When Cu2As (P4/nmm) is calculated with r2SCAN meta-GGA (remark: not checked against measurements), the product ρλ of resistivity and mean free path (constant mean free path, along a) is 9.37 ×10⁻¹⁶ Ω m², the product ρλ of resistivity and mean free path (constant mean free path, along c) is 13.2 ×10⁻¹⁶ Ω m² and the product ρλ of resistivity and mean free path (constant mean free path, averaged over directions) is 10.4 ×10⁻¹⁶ Ω m².

We ran r2SCAN + SOC on CaPtSi (P213) (r2SCAN structure) and found that its product ρλ of resistivity and mean free path (constant mean free path) is 38.8 ×10⁻¹⁶ Ω m².

We ran DFT (PBEsol) on LaOs4Sb12 (Im-3) (r2SCAN-relaxed structure) and found that its product ρλ of resistivity and mean free path (constant mean free path) is 34.4 ×10⁻¹⁶ Ω m².

When Ba2Cu3P4 (Ibam) (r²SCAN meta-GGA geometry, axes labelled b, a, c from longest to shortest) is calculated with DFT (PBEsol), the product ρλ of resistivity and mean free path (constant mean free path, along a) is 24.2 ×10⁻¹⁶ Ω m², the product ρλ of resistivity and mean free path (constant mean free path, along b) is 36.5 ×10⁻¹⁶ Ω m², the product ρλ of resistivity and mean free path (constant mean free path, along c) is 28.8 ×10⁻¹⁶ Ω m² and the product ρλ of resistivity and mean free path (constant mean free path, from the conductivity's mean over directions) is 29.0 ×10⁻¹⁶ Ω m².

We ran HSE06 hybrid DFT on CaPdPb (Pnma) (relaxed using the r2SCAN functional, b the shortest axis and c the longest) and found that its product ρλ of resistivity and mean free path (constant mean free path, along a) is 26.4 ×10⁻¹⁶ Ω m², its product ρλ of resistivity and mean free path (constant mean free path, along b) is 19.6 ×10⁻¹⁶ Ω m², its product ρλ of resistivity and mean free path (constant mean free path, along c) is 17.5 ×10⁻¹⁶ Ω m² and its product ρλ of resistivity and mean free path (constant mean free path, from the conductivity's mean over directions) is 20.6 ×10⁻¹⁶ Ω m².

When CsCl-type ScAg is calculated with DFT (PBEsol) (remark: not checked against measurements), the product ρλ of resistivity and mean free path (constant mean free path) is 10.1 ×10⁻¹⁶ Ω m².

We ran HSE06 hybrid DFT on CaAuBi (P63mc) (r2SCAN-relaxed structure) (remark: without dispersion, so weakly bound layers or chains may lie too far apart; its Fermi surface is small, so slight doping could change this greatly) and found that its product ρλ of resistivity and mean free path (constant mean free path, along a) is 182 ×10⁻¹⁶ Ω m², its product ρλ of resistivity and mean free path (constant mean free path, along c) is 397 ×10⁻¹⁶ Ω m² and its product ρλ of resistivity and mean free path (constant mean free path, from the conductivity's mean over directions) is 222 ×10⁻¹⁶ Ω m².

We ran DFT (PBEsol) on Hf2Zn (I4/mmm) (r2SCAN structure) and found that its product ρλ of resistivity and mean free path (constant mean free path, along a) is 10.5 ×10⁻¹⁶ Ω m², its product ρλ of resistivity and mean free path (constant mean free path, along c) is 20.2 ×10⁻¹⁶ Ω m² and its product ρλ of resistivity and mean free path (constant mean free path, from the conductivity's mean over directions) is 12.5 ×10⁻¹⁶ Ω m².

We ran DFT (PBEsol) on C40 tantalum disilicide (remark: not checked against measurements) and found that its product ρλ of resistivity and mean free path (constant mean free path, along a) is 19.1 ×10⁻¹⁶ Ω m², its product ρλ of resistivity and mean free path (constant mean free path, along c) is 19.8 ×10⁻¹⁶ Ω m² and its product ρλ of resistivity and mean free path (constant mean free path, averaged over directions) is 19.3 ×10⁻¹⁶ Ω m².

When MnP-type nickel monosilicide is calculated with DFT (PBEsol) (remark: not checked against measurements), the product ρλ of resistivity and mean free path (constant mean free path, along a) is 10.8 ×10⁻¹⁶ Ω m², the product ρλ of resistivity and mean free path (constant mean free path, along b) is 12.9 ×10⁻¹⁶ Ω m², the product ρλ of resistivity and mean free path (constant mean free path, along c) is 14.6 ×10⁻¹⁶ Ω m² and the product ρλ of resistivity and mean free path (constant mean free path, averaged over directions) is 12.6 ×10⁻¹⁶ Ω m².

We ran r2SCAN meta-GGA on AlB2-type BaGa2 (P6/mmm) (r2SCAN structure) and found that its product ρλ of resistivity and mean free path (constant mean free path, along a) is 20.0 ×10⁻¹⁶ Ω m², its product ρλ of resistivity and mean free path (constant mean free path, along c) is 67.6 ×10⁻¹⁶ Ω m² and its product ρλ of resistivity and mean free path (constant mean free path, from the conductivity's mean over directions) is 26.2 ×10⁻¹⁶ Ω m².

We ran HSE06 hybrid DFT on ZrNi4Zn (F-43m) (r2SCAN-relaxed structure) and found that its product ρλ of resistivity and mean free path (constant mean free path) is 16.3 ×10⁻¹⁶ Ω m².

We ran DFT (PBEsol) on Pt3Ga (P4/mbm) (r2SCAN-relaxed structure) and found that its product ρλ of resistivity and mean free path (constant mean free path, along a) is 13.9 ×10⁻¹⁶ Ω m², its product ρλ of resistivity and mean free path (constant mean free path, along c) is 19.5 ×10⁻¹⁶ Ω m² and its product ρλ of resistivity and mean free path (constant mean free path, from the conductivity's mean over directions) is 15.4 ×10⁻¹⁶ Ω m².

We ran HSE06 hybrid DFT on L21 MgNi2Sn (r2SCAN-relaxed structure) and found that its product ρλ of resistivity and mean free path (constant mean free path) is 8.19 ×10⁻¹⁶ Ω m².

When Cu3Ti-type Cu3Sn (r2SCAN cell and atomic positions, with b > c > a) is calculated with r2SCAN meta-GGA, the product ρλ of resistivity and mean free path (constant mean free path, along a) is 9.49 ×10⁻¹⁶ Ω m², the product ρλ of resistivity and mean free path (constant mean free path, along b) is 9.43 ×10⁻¹⁶ Ω m², the product ρλ of resistivity and mean free path (constant mean free path, along c) is 10.3 ×10⁻¹⁶ Ω m² and the product ρλ of resistivity and mean free path (constant mean free path, from the conductivity's mean over directions) is 9.72 ×10⁻¹⁶ Ω m².

We ran r2SCAN + SOC on LiLaGe2 (Pnma) (relaxed using the r2SCAN functional, b the shortest axis and c the longest) and found that its product ρλ of resistivity and mean free path (constant mean free path, along a) is 58.9 ×10⁻¹⁶ Ω m², its product ρλ of resistivity and mean free path (constant mean free path, along b) is 30.3 ×10⁻¹⁶ Ω m², its product ρλ of resistivity and mean free path (constant mean free path, along c) is 75.4 ×10⁻¹⁶ Ω m² and its product ρλ of resistivity and mean free path (constant mean free path, from the conductivity's mean over directions) is 47.4 ×10⁻¹⁶ Ω m².